Relaxed structures from a DFT study of interstitial C near the interface of nitrided SiO2 on 4H-SiC(11-20)

They can include metastable forms and reference structures, such as a clean host or a free molecule. Learned potentials proposed many of the starting structures, and made any amorphous part.

A periodic cell (C69H4N12O60Si107, charge +1, net moment 1 μB), relaxed in r2SCAN:
252
Lattice="10.6618 0 0 0 10.0772 0 0.2082 1.0451 27.3764" pbc="T T T"
C 2.705 2.134 0.536
Si 2.626 0.178 0.569
Si 0.925 2.882 0.605
Si 9.97 5.414 0.613
Si 6.17 7.879 0.628
Si 8.006 0.429 0.704
Si 0.939 7.866 0.743
C 6.281 9.735 0.654
Si 6.253 2.869 0.8
N 0.864 4.651 0.788
Si 4.564 5.315 0.758
N 0.997 9.626 0.836
N 7.834 2.176 0.911
N 6.192 4.633 0.946
N 4.617 7.061 0.887
N 10.016 7.162 0.865
Si 7.303 5.457 1.986
C 7.226 7.288 2.042
C 0.025 2.15 2.127
C 3.486 4.633 2.141
C 8.979 4.693 2.066
Si 9 7.855 2.139
C 3.599 9.653 2.115
C 8.961 9.741 2.142
Si 5.352 0.231 2.173
Si 0.074 0.263 2.159
C 5.304 2.109 2.224
Si 3.536 2.728 2.175
Si 8.89 2.8 2.167
Si 1.761 5.282 2.15
C 1.857 7.16 2.201
Si 3.628 7.757 2.185
Si 2.709 0.208 3.705
Si 8.069 0.241 3.731
C 2.679 2.112 3.721
Si 0.903 2.757 3.717
C 0.925 4.651 3.729
C 6.828 5.072 3.717
Si 4.215 5.265 3.716
Si 9.83 5.3 3.714
C 4.502 7.133 3.743
C 9.814 7.2 3.727
Si 0.949 7.798 3.742
Si 6.305 7.761 3.703
C 0.929 9.69 3.73
C 6.271 9.671 3.721
C 8.029 2.168 3.761
Si 6.176 2.509 3.816
C 5.768 4.296 3.778
Si 0.066 0.242 5.284
C 0.047 2.133 5.274
Si 3.564 2.716 5.293
Si 8.94 2.756 5.308
C 3.539 4.617 5.315
C 9.043 4.644 5.319
Si 1.778 5.267 5.303
C 1.825 7.159 5.28
C 7.198 7.219 5.296
Si 3.607 7.773 5.288
Si 8.975 7.823 5.288
C 3.591 9.651 5.26
C 8.948 9.701 5.276
Si 5.369 10.241 5.305
C 5.326 2.032 5.359
Si 7.36 5.363 5.441
C 2.701 2.113 6.833
C 8.047 2.128 6.835
Si 0.933 2.744 6.834
Si 6.27 2.734 6.837
C 6.291 4.637 6.797
Si 4.499 5.272 6.818
C 4.505 7.163 6.82
C 9.844 7.171 6.825
Si 0.955 7.794 6.831
Si 6.279 7.798 6.84
C 0.942 9.679 6.827
C 6.28 9.667 6.831
Si 2.716 10.298 6.826
Si 8.056 10.311 6.829
C 0.958 4.632 6.854
Si 9.879 5.276 6.868
C 5.383 2.13 8.366
C 10.71 2.123 8.366
Si 3.606 2.748 8.375
Si 8.937 2.748 8.385
C 3.627 4.638 8.359
C 8.945 4.639 8.371
Si 1.852 5.27 8.378
Si 7.17 5.268 8.381
C 1.846 7.165 8.356
C 7.175 7.158 8.353
Si 3.619 7.789 8.373
Si 8.952 7.79 8.367
C 3.612 9.678 8.361
C 8.944 9.678 8.362
Si 5.388 10.312 8.366
Si 10.72 10.308 8.381
C 2.716 2.127 9.916
C 8.045 2.127 9.918
Si 0.936 2.745 9.914
Si 6.269 2.752 9.907
C 0.949 4.635 9.902
C 6.279 4.64 9.903
Si 4.507 5.272 9.906
Si 9.832 5.267 9.917
C 4.515 7.168 9.905
C 9.845 7.162 9.892
Si 0.961 7.787 9.9
Si 6.291 7.792 9.898
C 0.95 9.676 9.924
C 6.281 9.679 9.886
Si 2.726 10.307 9.918
Si 8.059 10.31 9.911
C 5.385 2.139 11.43
C 10.709 2.121 11.446
C 3.625 4.649 11.437
Si 1.84 5.26 11.441
Si 7.159 5.278 11.448
C 1.855 7.167 11.418
C 7.184 7.174 11.42
Si 8.971 7.792 11.435
C 8.945 9.684 11.445
Si 5.402 10.315 11.424
Si 8.925 2.738 11.475
Si 3.597 2.757 11.467
C 8.931 4.632 11.453
Si 3.635 7.791 11.457
C 3.615 9.688 11.458
Si 10.722 10.301 11.485
C 2.671 2.138 13.043
C 8.024 2.119 13.047
Si 0.896 2.715 13.02
Si 6.256 2.764 12.99
C 0.937 4.619 12.981
C 6.272 4.654 13.018
Si 4.488 5.283 13.005
Si 9.851 5.276 12.969
C 4.558 7.166 13.017
C 9.894 7.164 12.961
Si 1.001 7.782 12.98
Si 6.324 7.791 12.984
C 6.297 9.685 12.956
Si 2.71 10.331 13.014
Si 8.073 10.291 13.019
C 0.955 9.67 13.079
N 2.02 7.099 14.241
N 10.579 1.998 14.327
N 5.228 2.136 14.261
N 3.497 4.62 14.314
N 7.329 7.131 14.277
N 9.015 9.572 14.349
Si 1.888 5.365 14.419
Si 8.941 7.811 14.445
Si 5.352 10.45 14.38
Si 8.996 2.759 14.548
Si 3.648 2.868 14.479
C 9.003 4.662 14.55
Si 7.246 5.372 14.472
Si 3.595 7.816 14.487
C 3.655 9.681 14.487
Si 10.603 10.323 14.569
H 3.145 10.035 15.394
O 6.361 10.109 15.581
O 0.922 5.147 15.733
H 8.415 2.262 15.813
O 6.459 4.918 15.806
O 9.65 7.104 15.751
Si 9.983 5.493 15.923
O 4.192 7.311 15.908
O 3.146 2.515 16.002
O 0.447 9.885 16.077
O 4.157 4.677 17.127
Si 5.741 5.041 17.233
Si 6.405 10.012 17.165
Si 3.336 3.318 17.42
O 9.533 5.04 17.408
Si 4.649 7.588 17.434
O 5.149 9.112 17.623
O 7.792 9.34 17.581
Si 0.537 9.968 17.712
O 6.413 1.409 17.773
O 5.851 6.557 17.766
O 0.388 1.442 18.109
O 1.897 3.578 18.078
O 1.965 9.434 18.248
O 6.411 3.993 18.252
O 4.22 2.5 18.514
O 3.434 7.331 18.466
O 10.091 9.139 18.573
Si 5.83 2.56 18.717
Si 0.941 2.656 19.003
Si 9.87 5.012 18.988
Si 8.536 9.277 19.006
O 0.428 6.04 19.304
Si 2.747 8.511 19.33
O 10.32 3.529 19.447
O 7.89 8.015 19.779
O 8.613 5.479 19.906
O 8.271 10.581 19.945
O 3.938 9.332 20.045
O 6.308 2.323 20.226
O 1.815 2.141 20.259
O 1.782 7.915 20.488
Si 0.66 6.789 20.725
Si 8.431 6.86 20.755
Si 7.209 1.196 20.959
O 9.897 7.395 21.225
Si 4.556 9.785 21.46
O 6.144 10.141 21.453
Si 2.351 1.834 21.733
O 3.745 1.043 21.846
O 1.046 5.712 21.883
O 7.455 6.631 22.016
O 8.058 1.954 22.121
O 1.17 0.981 22.461
O 4.28 8.582 22.51
O 2.641 3.174 22.606
O 9.684 4.119 22.625
O 6.999 4.218 22.921
Si 8.327 3.282 23.015
Si 0.185 5.157 23.139
Si 6.828 5.795 23.263
O 5.294 6.309 23.539
Si 4.933 7.888 23.804
O 10.18 6.371 23.949
O 6.385 8.554 23.998
Si 1.023 10.853 24.054
Si 2.314 3.398 24.171
O 1.2 4.549 24.236
O 10.138 10.728 24.439
O 1.906 9.592 24.509
O 8.589 2.809 24.555
O 7.674 5.995 24.644
O 1.658 2.063 24.811
O 8.875 8.277 25.009
O 7.556 10.546 24.997
O 3.603 3.755 25.071
Si 9.082 6.676 25.064
O 4.02 8.232 25.117
Si 7.421 8.955 25.137
Si 8.893 1.353 25.171
Si 2.859 9.179 25.74
O 9.505 6.153 26.546
Si 4.037 4.012 26.595
O 6.869 8.415 26.559
O 3.398 10.497 26.599
O 9.16 1.348 26.766
O 5.59 3.509 26.844
H 0.378 3.601 26.761
O 4.121 5.641 26.82
O 1.904 8.38 26.783
H 5.953 1.099 27.159

A periodic cell (C69H4N12O60Si107, net moment 2 μB), relaxed in r2SCAN:
252
Lattice="10.6618 0 0 0 10.0772 0 0.2082 1.0451 27.3764" pbc="T T T"
Si 2.608 0.087 0.546
C 2.671 2.006 0.473
Si 0.885 2.831 0.591
Si 9.813 5.382 0.64
Si 8.027 0.432 0.729
Si 4.786 5.427 0.658
Si 6.258 7.901 0.697
C 6.322 9.749 0.699
Si 6.272 2.877 0.777
N 0.687 4.599 0.753
N 6.337 4.636 0.831
N 4.682 7.173 0.78
Si 0.897 7.795 0.759
N 0.978 9.552 0.843
N 7.854 2.171 0.924
N 9.96 7.123 0.899
C 0.032 2.111 2.133
C 3.009 4.204 2.083
Si 1.552 5.21 2.143
C 3.606 9.628 2.118
Si 0.074 0.215 2.169
Si 5.37 0.27 2.199
C 5.309 2.174 2.236
Si 3.462 2.488 2.154
Si 8.904 2.789 2.194
C 8.912 4.676 2.155
Si 7.178 5.305 2.221
C 1.86 7.084 2.192
C 7.197 7.2 2.169
Si 3.67 7.688 2.181
Si 8.97 7.806 2.195
C 8.958 9.707 2.16
C 4.056 5.075 2.257
Si 2.704 0.158 3.731
Si 8.074 0.269 3.74
Si 0.9 2.729 3.731
Si 0.956 7.764 3.745
C 0.926 9.651 3.739
C 6.295 9.728 3.733
C 2.657 2.03 3.765
C 8.054 2.166 3.761
Si 6.254 2.785 3.77
C 0.853 4.629 3.779
C 6.359 4.676 3.811
Si 9.776 5.283 3.763
C 9.822 7.18 3.761
C 4.562 7.266 3.811
Si 6.324 7.848 3.755
Si 4.651 5.403 3.897
Si 0.06 0.23 5.287
Si 5.393 0.251 5.28
C 5.378 2.144 5.296
C 10.7 2.122 5.286
Si 3.598 2.747 5.26
Si 8.932 2.764 5.306
C 3.613 4.65 5.273
C 8.944 4.651 5.321
Si 1.826 5.277 5.267
Si 7.2 5.294 5.337
C 1.851 7.171 5.284
C 7.188 7.191 5.296
Si 3.628 7.821 5.314
Si 8.957 7.809 5.3
C 3.615 9.689 5.289
C 8.943 9.695 5.285
C 2.719 2.145 6.822
C 8.043 2.141 6.842
Si 0.941 2.759 6.819
Si 6.267 2.768 6.834
C 0.956 4.648 6.824
C 6.272 4.657 6.846
Si 4.492 5.277 6.842
Si 9.847 5.284 6.837
C 4.508 7.173 6.843
C 9.846 7.179 6.833
Si 0.959 7.798 6.824
Si 6.284 7.806 6.827
C 0.951 9.687 6.832
C 6.276 9.694 6.82
Si 2.722 10.328 6.824
Si 8.054 10.325 6.827
C 5.38 2.142 8.364
C 10.716 2.137 8.364
Si 3.604 2.763 8.37
Si 8.939 2.762 8.377
C 3.609 4.65 8.374
C 8.945 4.652 8.372
Si 1.836 5.28 8.364
Si 7.168 5.287 8.375
C 1.845 7.175 8.36
C 7.176 7.18 8.359
Si 3.618 7.803 8.375
Si 8.953 7.802 8.365
C 3.611 9.695 8.367
C 8.947 9.691 8.366
Si 5.388 10.326 8.357
Si 10.723 10.32 8.375
C 2.714 2.139 9.919
C 8.045 2.14 9.918
Si 0.934 2.757 9.908
Si 6.268 2.767 9.899
C 0.942 4.646 9.902
C 6.277 4.656 9.909
Si 4.503 5.285 9.906
Si 9.828 5.278 9.91
C 4.515 7.183 9.913
C 9.844 7.174 9.898
Si 0.96 7.798 9.897
Si 6.291 7.806 9.894
C 0.95 9.688 9.927
C 6.281 9.693 9.887
Si 2.726 10.32 9.916
Si 8.059 10.323 9.906
C 10.707 2.132 11.447
C 5.385 2.151 11.43
C 3.623 4.66 11.442
Si 1.837 5.271 11.434
Si 7.155 5.29 11.447
C 1.854 7.178 11.421
C 7.183 7.186 11.424
Si 8.97 7.803 11.433
C 8.944 9.695 11.448
Si 5.402 10.327 11.419
Si 8.923 2.75 11.47
Si 3.596 2.768 11.461
C 8.928 4.644 11.455
Si 3.635 7.803 11.456
C 3.615 9.7 11.462
Si 10.721 10.312 11.48
C 2.669 2.148 13.043
C 8.022 2.129 13.048
Si 0.894 2.725 13.015
Si 6.254 2.774 12.987
C 0.935 4.629 12.981
C 6.27 4.664 13.024
Si 4.485 5.293 13.004
Si 9.848 5.286 12.964
C 4.557 7.176 13.023
C 9.893 7.174 12.964
Si 1 7.792 12.978
Si 6.323 7.801 12.983
C 6.296 9.696 12.957
Si 2.708 10.34 13.011
Si 8.073 10.302 13.017
C 0.954 9.68 13.081
N 2.018 7.109 14.245
N 10.579 2.008 14.33
N 5.226 2.145 14.264
N 3.496 4.629 14.318
N 7.327 7.141 14.284
Si 1.886 5.374 14.415
Si 8.94 7.82 14.444
N 9.014 9.582 14.354
Si 5.348 10.459 14.374
Si 8.995 2.768 14.544
Si 3.645 2.876 14.473
C 9.002 4.671 14.549
Si 7.246 5.381 14.471
Si 3.593 7.825 14.487
C 3.652 9.69 14.488
Si 10.603 10.332 14.566
H 3.143 10.047 15.394
O 6.349 10.111 15.583
O 0.923 5.157 15.733
H 8.416 2.275 15.813
O 6.469 4.922 15.815
O 9.648 7.112 15.755
Si 9.983 5.501 15.919
O 4.187 7.321 15.914
O 3.142 2.522 15.999
O 0.451 9.896 16.08
O 4.16 4.68 17.13
Si 5.744 5.042 17.235
Si 6.402 10.011 17.163
Si 3.334 3.322 17.415
O 9.538 5.047 17.407
Si 4.647 7.588 17.438
O 5.151 9.11 17.637
O 7.791 9.342 17.572
Si 0.545 9.966 17.712
O 6.413 1.408 17.774
O 5.85 6.558 17.771
O 0.413 1.437 18.128
O 1.9 3.585 18.081
O 6.406 3.991 18.261
O 1.965 9.415 18.257
O 4.216 2.497 18.508
O 3.436 7.32 18.474
O 10.092 9.14 18.567
Si 5.825 2.555 18.717
Si 0.952 2.661 19.014
Si 9.87 5.008 18.987
Si 8.537 9.276 18.997
O 0.431 6.028 19.319
Si 2.744 8.493 19.342
O 10.317 3.523 19.441
O 7.896 8.011 19.765
O 8.61 5.476 19.9
O 8.268 10.577 19.937
O 3.934 9.314 20.059
O 6.296 2.306 20.226
O 1.828 2.174 20.276
O 1.781 7.894 20.501
Si 0.655 6.772 20.746
Si 8.426 6.856 20.749
Si 7.204 1.181 20.958
O 9.891 7.385 21.23
O 6.15 10.115 21.449
Si 4.558 9.777 21.468
Si 2.375 1.85 21.747
O 3.77 1.056 21.828
O 1.031 5.696 21.905
O 7.431 6.635 21.993
O 8.047 1.937 22.119
O 1.201 0.986 22.466
O 4.272 8.594 22.53
O 2.685 3.181 22.623
O 9.665 4.095 22.598
O 6.981 4.209 22.874
Si 8.306 3.272 23.007
Si 10.824 5.116 23.151
Si 6.798 5.783 23.229
O 5.265 6.295 23.485
Si 4.889 7.856 23.822
O 10.152 6.309 23.977
O 6.308 8.541 24.115
Si 1.044 10.843 24.06
Si 2.341 3.389 24.192
O 1.164 4.477 24.236
O 10.152 10.787 24.43
O 1.859 9.534 24.499
O 8.557 2.822 24.552
O 7.625 5.98 24.612
O 1.748 2.019 24.814
O 8.86 8.257 24.904
O 7.57 10.544 24.957
O 3.598 3.826 25.093
Si 9.029 6.657 25.058
O 3.918 8.106 25.102
Si 8.89 1.369 25.174
Si 7.434 8.96 25.162
Si 2.789 9.085 25.742
Si 4.04 4.001 26.638
O 9.366 6.16 26.556
O 7.047 8.456 26.643
O 3.364 10.383 26.584
O 9.152 1.342 26.763
H 0.338 3.509 26.756
O 5.598 3.492 26.828
O 1.813 8.302 26.768
O 4.148 5.633 26.908
H 5.987 1.052 27.183

A periodic cell (C69H4N12O60Si107, charge +2), relaxed in r2SCAN:
252
Lattice="10.6618 0 0 0 10.0772 0 0.2082 1.0451 27.3764" pbc="T T T"
Si 2.442 0.074 0.33
C 2.466 1.967 0.288
Si 0.78 2.86 0.545
Si 8 0.421 0.71
Si 6.326 2.97 0.72
Si 4.649 5.347 0.732
Si 9.926 5.366 0.669
Si 0.899 7.753 0.738
Si 6.199 7.878 0.717
C 6.256 9.765 0.707
N 0.871 4.604 0.831
N 6.27 4.701 0.837
N 0.919 9.512 0.811
N 7.832 2.174 0.916
N 4.61 7.092 0.896
N 9.98 7.103 0.91
Si 3.08 1.844 2.022
C 10.674 2.107 2.116
C 8.936 4.672 2.13
C 3.529 9.894 2.08
Si 0.036 0.206 2.157
Si 5.383 0.375 2.203
Si 8.897 2.791 2.195
C 4.177 3.195 2.208
Si 1.853 5.192 2.181
Si 7.192 5.343 2.201
C 1.892 7.116 2.195
C 7.192 7.221 2.157
Si 3.625 7.772 2.193
Si 8.969 7.807 2.185
C 8.927 9.712 2.151
C 5.405 2.409 2.313
C 3.76 4.599 2.257
Si 8.065 0.28 3.747
Si 0.852 2.752 3.74
C 0.953 4.636 3.735
Si 9.827 5.291 3.732
C 9.818 7.186 3.747
Si 6.303 7.86 3.738
C 0.889 9.649 3.73
C 6.26 9.767 3.716
Si 2.628 0.162 3.836
C 2.576 2.034 3.786
C 8.088 2.179 3.772
C 6.335 4.744 3.779
Si 4.567 5.357 3.81
C 4.513 7.257 3.754
Si 0.943 7.76 3.755
Si 6.363 2.874 3.851
Si 10.695 0.246 5.303
Si 5.391 0.281 5.293
C 10.694 2.141 5.291
C 5.385 2.176 5.278
Si 3.605 2.78 5.275
Si 8.942 2.789 5.33
C 3.618 4.672 5.269
C 8.957 4.677 5.284
Si 1.834 5.285 5.294
Si 7.196 5.344 5.324
C 1.84 7.18 5.283
C 7.171 7.233 5.278
Si 3.615 7.812 5.32
Si 8.951 7.824 5.301
C 3.615 9.693 5.292
C 8.926 9.709 5.279
Si 2.714 0.265 6.848
Si 8.047 0.267 6.84
C 2.724 2.16 6.809
C 8.041 2.162 6.838
Si 0.943 2.776 6.834
C 0.952 4.663 6.821
C 6.284 4.683 6.827
Si 4.504 5.299 6.847
Si 9.842 5.305 6.839
C 4.506 7.192 6.83
C 9.836 7.198 6.824
Si 0.949 7.814 6.836
Si 6.279 7.833 6.834
C 0.942 9.704 6.824
C 6.267 9.72 6.815
Si 6.271 2.794 6.852
C 7.172 7.202 8.35
C 5.379 2.164 8.36
C 10.717 2.154 8.36
Si 3.607 2.784 8.381
Si 8.939 2.782 8.39
C 3.611 4.67 8.362
C 8.945 4.671 8.362
Si 1.835 5.299 8.375
Si 7.171 5.309 8.381
C 1.84 7.193 8.354
Si 3.613 7.82 8.383
Si 8.948 7.821 8.374
C 3.608 9.711 8.366
C 8.942 9.71 8.361
Si 5.385 10.348 8.37
Si 10.717 10.338 8.389
C 2.714 2.156 9.913
C 8.046 2.158 9.916
Si 0.935 2.775 9.919
Si 6.271 2.788 9.91
C 0.943 4.664 9.899
C 6.278 4.675 9.902
Si 4.504 5.304 9.913
Si 9.828 5.297 9.918
C 4.512 7.2 9.905
C 9.841 7.192 9.893
Si 0.956 7.815 9.906
Si 6.288 7.825 9.902
C 0.948 9.705 9.923
C 6.279 9.712 9.883
Si 2.722 10.338 9.928
Si 8.057 10.341 9.917
C 10.708 2.149 11.445
C 5.385 2.169 11.427
C 3.623 4.677 11.437
Si 1.837 5.288 11.443
C 1.852 7.194 11.417
C 7.181 7.204 11.419
Si 8.968 7.82 11.441
C 8.943 9.712 11.446
Si 5.401 10.345 11.428
Si 3.596 2.786 11.47
Si 8.925 2.767 11.48
C 8.928 4.661 11.451
Si 7.156 5.308 11.454
Si 3.633 7.82 11.463
C 3.614 9.716 11.46
Si 10.72 10.329 11.489
C 8.024 2.146 13.047
C 2.671 2.164 13.041
Si 0.896 2.741 13.024
Si 6.257 2.791 12.993
C 0.936 4.644 12.98
C 6.271 4.681 13.021
Si 4.487 5.31 13.01
Si 9.849 5.303 12.973
C 4.556 7.192 13.017
C 9.891 7.19 12.963
Si 0.998 7.808 12.983
Si 6.321 7.817 12.988
C 6.296 9.712 12.956
Si 8.072 10.318 13.025
Si 2.708 10.357 13.019
C 0.954 9.696 13.077
N 2.018 7.124 14.239
N 10.579 2.02 14.328
N 5.228 2.159 14.259
N 3.496 4.643 14.314
N 7.326 7.154 14.28
Si 1.887 5.389 14.422
N 9.014 9.597 14.351
Si 5.351 10.474 14.384
Si 3.649 2.891 14.48
Si 7.246 5.394 14.479
Si 3.593 7.839 14.491
Si 8.938 7.835 14.452
C 3.653 9.704 14.49
Si 8.997 2.784 14.552
C 9.004 4.686 14.552
Si 10.604 10.344 14.571
H 3.144 10.059 15.397
O 6.358 10.127 15.583
O 0.923 5.17 15.734
H 8.413 2.284 15.814
O 6.468 4.926 15.812
O 9.648 7.125 15.755
Si 9.985 5.515 15.93
O 4.194 7.319 15.903
O 3.147 2.527 15.997
O 0.456 9.887 16.07
O 4.165 4.68 17.13
Si 5.748 5.044 17.239
Si 6.403 10.01 17.167
Si 3.343 3.321 17.42
O 9.545 5.059 17.418
Si 4.65 7.589 17.43
O 5.141 9.116 17.619
O 7.78 9.315 17.578
Si 0.54 9.957 17.706
O 6.43 1.403 17.785
O 5.855 6.563 17.766
O 0.391 1.431 18.101
O 1.902 3.575 18.077
O 6.417 3.993 18.26
O 1.963 9.421 18.256
O 4.229 2.496 18.509
O 3.434 7.319 18.46
O 10.091 9.125 18.559
Si 5.837 2.557 18.719
Si 0.945 2.644 18.99
Si 9.882 5.002 18.997
Si 8.538 9.259 18.996
O 0.449 6.014 19.335
Si 2.749 8.493 19.329
O 10.324 3.512 19.444
O 7.91 8 19.792
O 8.629 5.465 19.926
O 8.271 10.563 19.934
O 3.946 9.311 20.046
O 1.827 2.12 20.242
O 6.307 2.308 20.233
O 1.801 7.895 20.504
Si 0.681 6.769 20.75
Si 8.454 6.849 20.767
Si 7.211 1.174 20.949
O 9.919 7.375 21.253
Si 4.566 9.756 21.457
O 6.151 10.119 21.463
Si 2.358 1.806 21.71
O 3.739 1.001 21.865
O 1.065 5.701 21.926
O 7.486 6.625 22.042
O 8.071 1.916 22.12
O 1.161 0.968 22.441
O 4.298 8.548 22.51
O 2.655 3.147 22.588
O 9.691 4.091 22.623
O 7.011 4.186 22.901
Si 8.335 3.249 22.997
Si 0.189 5.118 23.154
Si 6.849 5.757 23.254
O 5.306 6.246 23.515
Si 4.917 7.809 23.788
O 10.193 6.313 24.004
Si 1.028 10.804 24.023
Si 2.33 3.345 24.148
O 6.333 8.499 24.102
O 1.179 4.454 24.253
O 1.832 9.477 24.456
O 10.153 10.728 24.458
O 8.576 2.79 24.553
O 7.669 5.94 24.663
O 1.75 1.97 24.797
O 8.862 8.222 25.042
O 7.562 10.509 24.987
O 3.612 3.771 25.052
Si 9.075 6.62 25.096
O 3.931 8.052 25.08
Si 8.886 1.335 25.159
Si 7.42 8.924 25.176
Si 2.768 9.001 25.664
O 3.339 10.321 26.523
Si 3.982 3.994 26.589
O 9.495 6.102 26.588
O 6.917 8.464 26.647
O 9.134 1.335 26.766
H 10.773 3.683 26.764
O 1.818 8.259 26.755
O 5.526 3.486 26.914
O 4.052 5.609 26.918
H 5.946 1.053 27.172
